Calculated properties

rutile GeO$_2$, Ir dopant on a Ge site, M$_{tot}$ = 2 μ_B at q = +1, M$_{tot}$ = 1 μ_B at q = 0 by HISS (remark: this method missed its lab check) -> transition level ε(+1/0) measured from the VBM 1.81 eV, transition level ε(+1/0) measured down from the CBM 3.23 eV
sinoite (Si$_2$N$_2$O), antisite O on the N sublattice, N↑ − N↓ equivalent to 1 μB at q = 0 and 0 μB at q = -1, higher-lying local minimum at q = -1 by HISS (remark: one charge is never the lowest (negative U); this method missed its lab check) -> transition level ε(0/−1) measured from the VBM 5.15 eV, transition level ε(0/−1) measured down from the CBM 2.28 eV
extra Ag atom in H-free amorphous silicon oxycarbide with 9% C, ensemble mean over amorphous models, lowest-energy site in each by PBEsol on r2SCAN geometries (remark: not checked against measurements; the glass is a bond-switching model) -> transition level ε(+1/−1) measured from the VBM 2.83 eV
wurtzite GaN (P6$_3$mc), Cd dopant on a Ga site complexed with a Cd dopant on a Ga site, ground-state configuration in each charge state by DFT-HSE06 (remark: not checked against measurements) -> transition level ε(0/−1) measured from the VBM 0.46 eV, pressure coefficient of ε(0/-1) − E$_V$ 1 meV/GPa, linear pressure coefficient of E$_{CBM}$ − ε(0/-1) 37 meV/GPa
tetragonal ZrSiO$_4$ (I4$_1$/amd), interstitial Co atom by DD-RSH-CAM (remark: a lower state may be missing; not converged with the cell's size; less sure for a partly filled d or f shell; the carriers may be the host's own; a charge may not be stable; this method missed its lab check) -> transition level ε(+4/+3) measured from the VBM 0.95 eV, transition level ε(+4/+3) measured down from the CBM 7.05 eV
m-ZrO$_2$, Fe dopant on a Zr site, M$_{tot}$ = 5 μ_B at q = +1, M$_{tot}$ = 4 μ_B at q = 0 by DFT-HSE06 (remark: the spin is unsure) -> transition level ε(+1/0) measured from the VBM 0.76 eV, transition level ε(+1/0) measured down from the CBM 4.53 eV
cassiterite (SnO$_2$), S dopant on an O site, N↑ − N↓ equivalent to 0 μB at q = +6 and 1 μB at q = +5, higher-lying local minimum at q = +5 by DD-r2SCAN (remark: it has rearranged away from the named sites; one charge is never the lowest (negative U); the same atoms are lower as another defect; an unsure charge correction) -> transition level ε(+6/+5) measured from the VBM 2.28 eV, transition level ε(+6/+5) measured down from the CBM 1.71 eV
zinc-blende GaAs (F$\bar{4}$3m), As vacancy complexed with antisite Ga on the As sublattice, N↑ − N↓ equivalent to 1 μB at q = -2 and 0 μB at q = -3, higher-lying local minimum at q = -2 by HISS (remark: one charge is never the lowest (negative U); the same atoms are lower as another defect; this method missed its lab check) -> transition level ε(−2/−3) measured from the VBM 1.11 eV, transition level ε(−2/−3) measured down from the CBM 0.61 eV
ferroelectric LiNbO$_3$ (R3c), interstitial Ar atom by DFT-HSE06 (remark: the carriers may be the host's own; a lower state may be missing; a less sure level; a charge may not be stable; the host's gap is unsure; the guest may have taken a host atom's site; this method missed its lab check) -> transition level ε(+4/+3) measured from the VBM 1.41 eV, transition level ε(+4/+3) measured down from the CBM 3.72 eV, transition level ε(+3/+2) measured from the VBM 1.62 eV, transition level ε(+3/+2) measured down from the CBM 3.51 eV
cubic MgZn$_7$Se$_8$ (F$\bar{4}$3m), Li dopant on a Mg site, alloy with ordered site occupancies by DD-RSH-CAM (remark: this method missed its lab check) -> transition level ε(+1/−1) measured from the VBM 0.42 eV, transition level ε(+1/−1) measured down from the CBM 2.78 eV
tetragonal BaTiO3 (P4mm), Pd on Ba's site by DFT-HSE06 (remark: the perfect host is probably unstable at 0 K; less sure for a partly filled d or f shell; the host's gap is unsure) -> transition level ε(+2/+1) measured from the VBM 0.37 eV, transition level ε(+2/+1) measured down from the CBM 2.98 eV, transition level ε(+1/0) measured from the VBM 0.92 eV, transition level ε(+1/0) measured down from the CBM 2.43 eV, transition level ε(0/−1) measured from the VBM 2.78 eV, transition level ε(0/−1) measured down from the CBM 0.57 eV
zinc-blende GaP (F-43m), interstitial Li by r2SCAN with HSE06 band edges + a hydrogenic model with r2SCAN's band mass (remark: a lower state may be missing) -> transition level ε(+1/0) measured from the VBM 2.23 eV, transition level ε(+1/0) measured down from the CBM 0.03 eV [lab value: GaP (F-43m): defect level below the conduction band 0.0883 eV (for Li, interstitial donor B, C3v symmetry, ionization energy, photoluminescence)]
zinc-blende CdTe (F$\bar{4}$3m), Cu dopant on a Cd site, M$_{tot}$ = 1 μ_B at q = 0, M$_{tot}$ = 0 μ_B at q = -1 by DD-r2SCAN -> transition level ε(0/−1) measured from the VBM 0.40 eV, transition level ε(0/−1) measured down from the CBM 1.40 eV [lab value: CdTe (F-43m): defect level above the valence band 0.15 eV (for Cu, acceptor, photoluminescence)]
cobalt interstitial in amorphous As$_2$Se$_3$, ensemble mean over amorphous models, lowest-energy site in each by DD-PBE0 on r2SCAN geometries (remark: not checked against measurements; a learned potential made the glass; the guest binds to a flaw of the glass in some cells; charge or spin leaves the guest in some cells; an electronic state is unsure) -> transition level ε(+3/+2) measured from the VBM 0.06 eV
α-Al$_2$O$_3$ (R$\bar{3}$c), O vacancy complexed with a Hf dopant on an Al site, ground-state configuration in each charge state by DFT-r2SCAN (remark: the spin is unsure; not checked against measurements) -> transition level ε(0/−1) measured from the VBM 5.74 eV, pressure coefficient of ε(0/-1) − E$_V$ 14 meV/GPa, linear pressure coefficient of E$_{CBM}$ − ε(0/-1) 36 meV/GPa
diamond cubic Si (Fd$\bar{3}$m), interstitial Ni atom complexed with substitutional Se, ground-state configuration in each charge state by DD-r2SCAN -> transition level ε(+1/0) measured from the VBM 0.68 eV, pressure coefficient of ε(+1/0) − E$_V$ -19 meV/GPa, linear pressure coefficient of E$_{CBM}$ − ε(+1/0) 2 meV/GPa
silver interstitial in amorphous Si$_3$N$_4$, ensemble mean over amorphous models, lowest-energy site in each by PBEsol on r2SCAN geometries (remark: not checked against measurements; a learned potential made the glass; the guest binds to a flaw of the glass in some cells; charge or spin leaves the guest in some cells; inside a band) -> transition level ε(+2/+1) measured from the VBM -0.52 eV
macedonite (PbTiO$_3$), C dopant on an O site, 2c Wyckoff site, 2 Ti neighbors, mean distance 1.97 Å by DFT-HSE06 (remark: an unsure finite-size correction; the host's gap is unsure) -> transition level ε(+6/+4) measured from the VBM 1.41 eV, transition level ε(+6/+4) measured down from the CBM 1.70 eV
2H-MoSe$_2$ (P6$_3$/mmc), Co dopant on a Mo site by DD-RSH-CAM (remark: less sure for a partly filled d or f shell; this method missed its lab check) -> transition level ε(0/−1) measured from the VBM 0.39 eV, transition level ε(0/−1) measured down from the CBM 1.00 eV, transition level ε(−1/−2) measured from the VBM 0.87 eV, transition level ε(−1/−2) measured down from the CBM 0.52 eV
monoclinic HfO$_2$ (P2$_1$/c), P dopant on an O site, 4e Wyckoff site with mixed coordination by hafnium (3) and oxygen (1), ⟨d⟩ = 2.19 Å over all neighbours by DD-RSH-CAM (remark: this method missed its lab check) -> transition level ε(−1/−3) measured from the VBM 6.50 eV, transition level ε(−1/−3) measured down from the CBM 0.34 eV
zinc-blende ZnS (F$\bar{4}$3m), S vacancy, M$_{tot}$ = 0 μ_B at q = 0, M$_{tot}$ = 1 μ_B at q = -1 by DFT-HSE06 -> transition level ε(0/−1) measured from the VBM 3.10 eV, transition level ε(0/−1) measured down from the CBM 0.28 eV
cobalt interstitial in amorphous LaAlO$_3$, ensemble mean over amorphous models, lowest-energy site in each by DFT-r2SCAN (remark: not checked against measurements; a learned potential made the glass) -> transition level ε(+3/+2) measured from the VBM 1.06 eV, transition level ε(+2/+1) measured from the VBM 2.47 eV, transition level ε(+1/0) measured from the VBM 3.13 eV, transition level ε(0/−1) measured from the VBM 3.76 eV
monoclinic InAl$_7$N$_8$ (Cm), Pt dopant on an In site, alloy with ordered site occupancies by r2SCAN with HSE06 band edges (remark: spin-orbit coupling matters here, and is left out; less sure for a partly filled d or f shell; a charge may not be stable; an unsure finite-size correction; the host's gap may be too narrow) -> transition level ε(+3/+2) measured from the VBM 0.23 eV, transition level ε(+3/+2) measured down from the CBM 4.30 eV
In4AsP3 (P-43m), interstitial Li, an ordered alloy by r2SCAN+rVV10 with HSE06 band edges + a hydrogenic model with r2SCAN's band mass (remark: a lower state may be missing) -> transition level ε(+1/0) measured from the VBM 1.14 eV, transition level ε(+1/0) measured down from the CBM 0.01 eV
tetragonal Al$_2$SbAs (P$\bar{4}$m2), H dopant on a Sb site, alloy with ordered site occupancies by r2SCAN+rVV10 with HSE06 band edges (remark: a charge may not be stable; spin-orbit coupling matters here, and is left out) -> transition level ε(+2/0) measured from the VBM 0.23 eV, transition level ε(+2/0) measured down from the CBM 1.10 eV
interstitial O in amorphous In-Ga-Zn oxide (In:Ga:Zn = 1:1:2), at a site where it rests at charge 0 as a peroxide ion, with O bonded to Ga at 1.97 Å, Ga at 2.05 Å, and O bonded to Ga at 1.92 Å, Zn at 1.95 Å by DFT-r2SCAN (remark: a learned potential made the glass; not checked against measurements, and a related check on crystals missed; one site in one model; includes a lasting rearrangement of the glass) -> transition level ε(0/−2) measured from the VBM 0.58 eV
zinc-blende InSb, Cd dopant on an In site by r2SCAN+rVV10 with HSE06 band edges + a hydrogenic model with r2SCAN's band mass (remark: an unsure finite-size correction; spin-orbit coupling matters here, and is left out; this method missed its lab check) -> transition level ε(0/−1) measured from the VBM 0.02 eV, transition level ε(0/−1) measured down from the CBM 0.34 eV [lab value: InSb (zincblende, F-43m): defect level above the valence band 0.01 eV (for Cd, acceptor), defect level above the valence band 0.00986 eV (for Cd, acceptor)]
monoclinic GaAl$_7$N$_8$ (Cm), vanadium dopant on an Al site, ordered alloy, Wyckoff position 4b, coordinated by 4 N at an average distance of 1.89 Å by DD-RSH-CAM (remark: less sure for a partly filled d or f shell; this method missed its lab check) -> transition level ε(+2/+1) measured from the VBM 1.31 eV, transition level ε(+2/+1) measured down from the CBM 4.67 eV, transition level ε(+1/0) measured from the VBM 2.32 eV, transition level ε(+1/0) measured down from the CBM 3.67 eV, transition level ε(0/−1) measured from the VBM 5.15 eV, transition level ε(0/−1) measured down from the CBM 0.84 eV
HfZrO$_4$ (Cmmm), interstitial Mn atom by DD-RSH-CAM (remark: a lower state may be missing; less sure for a partly filled d or f shell; an unsure finite-size correction; the carriers may be the host's own; a charge may not be stable; this method missed its lab check) -> transition level ε(+5/+4) measured from the VBM 1.05 eV, transition level ε(+5/+4) measured down from the CBM 5.47 eV
wurtzite AlN, interstitial H atom complexed with a Ti dopant on an Al site, M$_{tot}$ = 0 μ_B at q = 0, M$_{tot}$ = 1 μ_B at q = -1 by DFT-HSE06 -> transition level ε(0/−1) measured from the VBM 4.15 eV, transition level ε(0/−1) measured down from the CBM 1.45 eV
orthorhombic Sb$_2$S$_3$, Ag dopant on a Sb site, 4c Wyckoff site, 6 S neighbors, mean distance 2.84 Å by DFT-HSE06 (remark: a lower state may be missing; less sure for a partly filled d or f shell; a charge may not be stable) -> transition level ε(−2/−4) measured from the VBM 1.68 eV, transition level ε(−2/−4) measured down from the CBM 0.16 eV
anatase TiO$_2$, Sn dopant on a Ti site, M$_{tot}$ = 1 μ_B at q = +1, M$_{tot}$ = 0 μ_B at q = 0 by DFT-r2SCAN (remark: one charge would lose its carrier to a band; the host itself traps this carrier about as well; this method missed its lab check) -> transition level ε(+1/0) measured from the VBM -0.03 eV, transition level ε(+1/0) measured down from the CBM 2.55 eV